Computed values

When the etch reaction CoCl2(s) + TMEDA(g) → CoCl2(TMEDA)(g) (TMEDA = tetramethylethylenediamine) of bulk solid phase of CoCl₂ in R-3m is calculated with ωB97M-V//r2SCAN+rVV10 (remark: only r2SCAN+rVV10 has a lab check's verdict), the overall energy of reaction per atom etched is 0.03 eV.

We ran CCSD(T)//ωB97X-D3(BJ) on the gas-phase dissociative ionization e⁻ + SiHCl → SiCl⁺ + H + 2 e⁻ (remark: not checked against measurements) and found that its 0 K thermochemical threshold energy is 10.40 eV.

When gaseous Mn2(CO)10 (name: dimanganese decacarbonyl) is calculated with r2SCAN-D4//ωB97X-D3(BJ) (remark: not checked against measurements; the double hybrid and the other functionals disagree), the VIE is 8.45 eV, the first adiabatic ionization energy (cation relaxes to a rearranged structure) is 8.16 eV, the VEA is 1.01 eV, the EA_ad is 2.14 eV and the anion VDE is 2.47 eV.

When rutile TiO₂ with 1 Ti replaced by Mg and 2 interstitial hydrogen in a supercell of 16 formula units (lowest arrangement found, stress-free, space group P-1, the ideal rutile cell's axes a ≤ b, single domain at 0 K and fixed strain) is calculated with DFT (LDA) (remark: the same calculation in r2SCAN+rVV10 missed its lab check; the rutile cell can't hold a distortion that may lower it; functionals disagree over twofold along one direction; functionals disagree on whether it's polar; undoped rutile TiO2 comes out much too soft), the lowest eigenvalue of ε(0) is 84.8, the intermediate principal static dielectric constant is 113 and the static dielectric constant κ along the highest-permittivity principal axis is 215.

We ran optB88-vdW//rev-vdW-DF2 on an overlayer of O atoms on β-Mo₂N(001) (mixed Mo/N termination) (1.08 nm² cell) (remark: not checked against measurements; the surface itself rearranges) and found that its mean energy of formation per adsorbate from O₂(g) at 13.0 per nm² is -2.99 eV.

We ran transition-state theory on rev-vdW-DF2//r2SCAN+rVV10 on the reaction O-H* + SnCl4 → O-SnCl3* + HCl on amorphous SiO2 with 4.1 OH per nm² (1.45 nm² cell, gas at 10 Pa) (remark: this method missed its lab check on sticking probabilities; a lower path may exist; one patch of a glass that a learned potential made; the slab has a lower form) and found that its activation energy for reaction out of the adsorbed state from the Arrhenius equation at 250 °C is 0.61 eV, its base-10 logarithm of the unimolecular rate constant from the adsorbed state in s⁻¹ at 250 °C is 6.0, its base-10 logarithm of the reverse rate coefficient in s⁻¹ at 250 °C is 11.2 and its log10 of the fraction of impinging molecules that react at 250 °C is -5.5.

We ran scalar-relativistic ωB97M-V on the Ge + Sn system (two neutral atoms in free space) (lowest electronic state found, relative to the separate atoms) (remark: not checked against measurements) and found that its E_int at R = 0.3 Å is 9711.8 eV, its E_int at R = 0.35 Å is 6535.7 eV, its E_int at R = 0.4 Å is 4613.9 eV, its E_int at R = 0.45 Å is 3271.3 eV, its E_int at R = 0.5 Å is 2332.4 eV and its E_int at R = 0.6 Å is 1283.8 eV.

We ran r2SCAN molecular dynamics on the recoil ejection of Ge from the surface of clean Si₀.₅Ge₀.₅(100)-p(2×2) surface with buckled dimers (kick along the outward normal to the Ge atom, which has 2 Ge-Ge and 1 Ge-Si bonds to the surface and is outermost, 1.22 nm² cell at 0 K, one trajectory after a recoil of 7.518 eV) and found that its maximum restoring force F_max on Ge is 3.23 eV/Å, its upward shift of the germanium atom where the force is largest is 1.12 Å, its emission angle with respect to the normal at the moment the germanium escapes the surface is 52 deg, its lateral kinetic energy of the Ge atom as it clears the surface is 0.57 eV, its kinetic energy E_k of the slab as the germanium atom comes free of the surface is 0.55 eV and its displacement of the most displaced slab atom as the germanium atom clears the surface is 0.86 Å.

When SiH₃Cl* dissociation into SiH₂Cl* and H* on the Si-terminated C49-TiSi₂(021) surface (a < c < b) is calculated with rev-vdW-DF2 (remark: the saddle has no imaginary mode on a rigid slab), the d(Si–H) at the transition state for the bond being cleaved is 1.75 Å, the net Bader charge on the adsorbate in the activated complex is -0.45 e and the zero-point vibrational energy correction to the forward reaction barrier is -0.06 eV.

When the gas-phase reaction SiMe3(NEtMe) → SiMe2(NEtMe) + Me is calculated with a collision-limit estimate on PBE0-D3(BJ) (remark: not checked against measurements), the log10 of the upper limit to the high-pressure-limit rate constant (s⁻¹) at 200 °C is -21.4, the log10 of the upper limit to the high-pressure-limit rate constant (s⁻¹) at 300 °C is -14.5 and the log10 of the upper limit to the high-pressure-limit rate constant (s⁻¹) at 400 °C is -9.6.

When the etch reaction YF3(s) + PMe3(g) → YF3(PMe3)(g) of bulk solid phase of YF₃ in Pnma is calculated with ωB97M-V//r2SCAN+rVV10 (remark: only r2SCAN+rVV10 has a lab check's verdict), the overall energy of reaction per atom etched is 3.64 eV.

We ran r2SCAN-D4//ωB97X-D3(BJ) on the gas-phase dissociative electron attachment e⁻ + SnH3(SMe) → SnH2(SMe) + H⁻ (remark: not checked against measurements) and found that its 0 K thermochemical threshold energy is 2.25 eV.

We ran ωB97M-V/SMD//B3LYP-D4 on the aqueous cleavage of the Si-F bond of SiF3-F by H3PO4 (3 further explicit waters, etchant at 1 mol/L, associative path) (remark: this method missed its lab check) and found that its contribution of the gas-phase electronic energy to Δ‡G at T = 25 °C is 79.1 kJ mol⁻¹, its solvation part of ΔG_act (continuum model, T = 25 °C) is -13.2 kJ mol⁻¹, its ZPE contribution to ΔG‡ at 25 °C is -6.4 kJ mol⁻¹, its thermal enthalpy part of the Gibbs energy barrier at 25 °C is 0.8 kJ mol⁻¹ and its contribution of the entropy of activation to ΔG‡ at 25 °C (−TΔS‡) is -3.3 kJ mol⁻¹.

When the gas-phase dissociative electron attachment e⁻ + Ru(OMe)3 → Ru(OMe)2⁻ + OCH3 is calculated with ωB97M-V//ωB97X-D3(BJ) (remark: not checked against measurements), the 0 K thermochemical threshold energy is 1.21 eV.

We ran RPBE//r2SCAN+rVV10 on the etch step (*Si)SiF3 + HCl(g) → *SiH + SiClF3(g) (HCl breaking the last Si-Si back bond; once the site has reacted with 2 F2) on F-terminated Si(111) (one F per surface Si atom) (1.15 nm² cell) (remark: not checked against measurements; an adsorbed atom starts beneath the surface; may include the relief of strain in an etched pit; other bonds change too; the product probably lies well above its usual form) and found that its reaction energy from separated reactants to separated products is -1.43 eV.

We ran HSE06 (relaxed in HSE06) + transition-state theory with r2SCAN prefactors on an O vacancy in amorphous In-Ga-Zn oxide (In:Ga:Zn = 4:1:1) (174-atom sample no. 6) (remark: a learned potential made the glass; not checked against measurements; the highest saddle's energy is only estimated) and found that its activation energy of the defect's diffusivity at charge +2, 100 to 400 °C is 0.92 eV and its log10 of the Arrhenius prefactor of the diffusivity in cm²/s for charge +2 between 100 and 400 °C is -1.5.